{"formula": "freestanding 2H-phase WSe2 monolayer with one Se atom replaced by Cl under 2% in-plane biaxial compression", "xc": "r²SCAN+rVV10", "remark": "not checked against measurements", "neutral defect formation energy referenced to Cl2 gas and solid Se [eV]": 1.04}
{"formula": "alpha-alumina", "case": "nearest-neighbor Si_Al–Cl_O pair, charge -1, spin 1/2, about C1 symmetry, nucleus: Al with 6 O at 1.87 to 2.21 Å, 2.48 Å from the atom with the most spin", "xc": "PBEsol on HSE06 geometries", "²⁷Al quadrupolar coupling constant [MHz]": 0.61, "net spin within the atom's Voronoi cell [electrons]": 0.052}
{"formula": "indium gallium oxide (amorphous, 1 In per 1 Ga)", "case": "Ga atom (neighbours O at 1.88, 1.90, 1.91 and 2.03 Å; H at 1.67 Å; nearest metal In at 2.94 Å; 1.67 Å from the defect) at an O vacancy with one H 2.1 Å away (charge -1; as H on metal; the missing O was bonded to 1 In and 2 Ga; the metals nearest to the vacant site are Ga at 1.4 Å, In at 1.7 Å, Ga at 2.5 Å, Ga at 3.4 Å and Ga at 3.4 Å)", "xc": "HSE06 ΔSCF on r²SCAN geometries", "remark": "not checked against measurements; a learned potential made the glass; the structure isn't a minimum in HSE06; metals trap two of the electrons, and in HSE06 such forms are almost never as stable as charge +1; without the cell's charged background, about 0.2 eV higher per unit of positive charge", "Ga 2p BE shift vs. mean Ga BE of the defect-free film [eV]": -0.64}
{"formula": "wurtzite AlN", "sg": "P63mc", "case": "Re on Al's site, charge +4, atom: Al with 4 N at 1.85 to 2.07 Å, 3.2 Å from the defect", "xc": "DFT (r2SCAN)", "ground-state partial charge on aluminum from Bader analysis [e]": 2.39, "shift in the QTAIM atomic charge of Al from its value in the defect-free crystal [e]": -0.01}